DFT results

According to r²SCAN, KC$_{3}$O$_{3}$ (Fddd, No. 70) has a hole mass (along c) of 5.6 m_e, a hole mass (along a) of 5.9 m_e and a hole mass (along b) of 6.3 m_e.
At the r²SCAN level, CrGdOSe$_{2}$ (C2/m, No. 12) shows a nearest neighbours (Cr–O) of 2.00 Å, a nearest neighbours (Gd–O) of 2.30 Å and a nearest neighbours (Cr–Se) of 2.52 Å.
At the r2SCAN+U level, Pu$_{3}$NpBa$_{4}$O$_{12}$ (R$\bar{3}$, No. 148) shows a magnetic moment of 0.5 μB/atom.
At the r²SCAN level, WPd4Cu (Pmmm) shows a colour CIELAB (L*) of 84, a colour CIELAB (a*) of 0.00, a colour CIELAB (b*) of 0.00 and a colour CIELAB (C*) of 0.00.
According to r2SCAN+rVV10, C$_{12}$H$_{9}$BrN$_{4}$O (P$\bar{1}$, No. 2) has an energy above hull of 319 meV/atom, a cohesive energy of 5.08 eV/atom and a density of 1.83 g/cm³.
According to r²SCAN, AlZn$_{2}$Sc$_{2}$ (Immm, No. 71) has a reflectance (450 nm) of 43 %, a reflectance (550 nm) of 54 %, a reflectance (633 nm) of 58 % and a reflectance (650 nm) of 59 %.
At the r²SCAN level, CuPt-ordered Ga$_{0.5}$Al$_{0.5}$As shows an electrons per atom (filled shells, Ga 4s) of 1.1, a band centre from the valence band top (filled shells, Ga 4s) of -6.78 eV, an electrons per atom (filled shells, Ga 4p) of 1.8, an electrons per atom (filled shells, Al 3p) of 1.7, an electrons per atom (filled shells, As 4s) of 1.4 and a band centre from the valence band top (filled shells, As 4s) of -10.87 eV.
According to r²SCAN, Ga$_{4}$Ir$_{2}$La$_{3}$ (C2/m, No. 12) has a volume of 23 Å³/atom.
At the r2SCAN shifted to the HSE06 gap level, CuCa$_{2}$O$_{2}$I (R$\bar{3}$m, No. 166) shows a refractive index at 589 nm (across c) of 2.11 and a refractive index at 589 nm (along c) of 2.04.
At the r²SCAN level, AuSc4SeS2 (P2/m) shows a volume of 19 Å³/atom.
At the r2SCAN shifted to the HSE06 gap level, gallium tantalate (Cmmm, No. 65) shows a refractive index at 589 nm (along a) of 2.18, a refractive index at 589 nm (along b) of 2.03 and a refractive index at 589 nm (along c) of 2.21.
According to r²SCAN, W$_{2}$YGdSi$_{2}$C (Cm, No. 8) has a magnetic moment of 0.0 μB/atom.
According to r2SCAN+rVV10 shifted to the HSE06 gap, ZrRbCl$_{5}$ (C2/c, No. 15) has a refractive index at long wavelengths of 1.83, an electronic permittivity of 3.36, a refractive index at 589 nm of 1.89, a birefringence at long wavelengths of 0.092, a birefringence at 589 nm of 0.111 and a Abbe number of 21.
At the r2SCAN+rVV10 level, LaCaN (P3m1, No. 156) shows a states at the Fermi level of 0.65 per eV per atom.
At the r2SCAN+rVV10 level, RbCuCl2 (R-3m) shows a gap slope with pressure of 73.6 meV/GPa, a calculated gap slope with log volume of -0.72 eV, a calculated least direct gap slope with log volume of -0.75 eV and a hydrostatic bulk modulus of 9.7 GPa.
According to r²SCAN, SrPd2P4 (Fddd) has a unscreened plasma energy of free electrons of 3.24 eV, a least unscreened plasma energy over polarisations of 2.81 eV, a lowest plasmon of 16.58 eV, a sunlight absorbed by an opaque piece of 56 %, a daylight through a 10 nm film of 35 % and a width of hyperbolic range of 0.00 eV.
According to r2SCAN+rVV10, MgLa$_{2}$N (R3m, No. 160) has a states at the Fermi level of 0.37 per eV per atom.
At the r²SCAN level, triiron boride (Cmcm, No. 63) shows a magnetisation of 2.13 T and a spin polarisation at Fermi level of -15 %. As measured, Fe3B (tetragonal, I-4) has a saturation magnetisation of 1.61 T (298 K).
At the r²SCAN level, In$_{3}$Ni$_{12}$Sb (P4/mmm, No. 123) shows a nearest neighbours (Ni–Ni) of 2.59 Å, a nearest neighbours (Ni–Sb) of 2.59 Å and a nearest neighbours (Ni–In) of 2.61 Å.
At the r²SCAN level, the 119Sn Mössbauer effect in SnGa$_{3}$Y$_{2}$ (Pmm2, No. 25) shows an isomer shift against CaSnO3 or SnO2 (Sn) of 1.62 mm/s, a quadrupole splitting (Sn) of 0.55 mm/s, a field gradient Vzz (Sn) of -6.59 ×10²¹ V/m² and a field gradient's asymmetry (Sn) of 0.20.
At the r2SCAN+rVV10 level, tin disulfide (R$\bar{3}$m, No. 166) shows an electrons per atom (filled shells, Sn 5s) of 1.2, a band centre from the valence band top (filled shells, Sn 5s) of -7.51 eV, an electrons per atom (filled shells, Sn 5p) of 2.0, an electrons per atom (filled shells, S 3p) of 4.5 and a band centre from the valence band top (filled shells, S 3p) of -1.92 eV.
At the r²SCAN level, MgZr2TaN4 (P2/m) shows a calculated band gap with spin-orbit coupling of 0.00 eV.
At the HSE level, ordered YAgTe$_{1.5}$S$_{0.5}$ (Cm, No. 8) shows a calculated least direct gap of 1.15 eV, a calculated band gap with spin-orbit coupling of 1.08 eV and a calculated least direct gap with spin-orbit coupling of 1.08 eV.
According to r²SCAN, Sc$_{6}$As$_{2}$P$_{3}$Te (C2/m, No. 12) has a states at the Fermi level of 0.19 per eV per atom.